RuAl(110)/SrO(001) interface | r²SCAN+rVV10 with HSE06 band edges | φBn: 1.77 eV
RuAl on an AlN(0001) substrate | r²SCAN with HSE06 band edges (remark: this method failed its lab check) | φBn: 3.07 eV | φBp: 2.54 eV
HfN(100)/Dy₂O₂Te(103) interface | r²SCAN+rVV10 with HSE06 band edges (remark: this method failed a lab check: a barrier's change between two metals on one substrate; 4f levels left out) | φBn: 0.01 eV | φBp: 1.66 eV
LaZn(100)/La₃TaO₇(001) interface | r²SCAN+rVV10 with HSE06 band edges (remark: this method failed a lab check: a barrier's change between two metals on one substrate) | φBn: 0.64 eV | φBp: 4.29 eV